Simulation summary

compound; case; theory; unit cell dimension a [Å]; c-axis length [Å]; avg. dopant–NN distance (6 neighbors) [Å]; relative variation of the volume per atom [%]
tetragonal SrTiO₃; Ni atom occupying a Ti lattice site (Ni_Ti), 1 out of 8; DFT (r2SCAN); 5.501; 7.799; 1.902; -1.485